Simulation summary

crystal & space group & method & formation energy per atom [eV atom⁻¹] \\
\hline
Sc3RuZn2 & P4/mmm & r2SCAN & -0.51 \\
La$_{2}$Nb$_{3}$O$_{8}$S$_{2}$ & Pnnm & r2SCAN & -3.00 \\
NaNpVCl$_{6}$ & P$\bar{3}$1c & r2SCAN+U+rVV10 & -2.04 \\
Rh$_{3}$Zn & C2/m & r2SCAN & -0.18 \\
Ca3AgHf3F20 & P63/m & r2SCAN & -3.84 \\
Zn$_{2}$MnSbO$_{6}$ & P2$_{1}$/m & r2SCAN+U & -1.72 \\
CaMg$_{4}$Au & Pmma & r2SCAN & -0.34 \\
Sr$_{3}$CaIr & C2/c & r2SCAN+rVV10 & -0.12 \\
LaZrGa & P4/nmm & r2SCAN & -0.45 \\
CsRb$_{2}$Au$_{3}$ & P4/mmm & r2SCAN & -0.32 \\
C$_{34}$H$_{22}$N$_{6}$O$_{14}$Zn$_{4}$ & P$\bar{1}$ & r2SCAN+rVV10 & -0.41 \\
SrCuScTe2S & Cmcm & r2SCAN & -1.47 \\
CsGdMnTe$_{3}$ & Cmcm & r2SCAN+rVV10 & -1.32 \\
V$_{2}$FePt$_{3}$ & Cmmm & r2SCAN & -0.56 \\
Na$_{3}$Pu$_{2}$VSe$_{6}$ & C2/m & r2SCAN & -1.56 \\
CsRb$_{2}$NpF$_{6}$ & C2/m & r2SCAN+U & -3.37 \\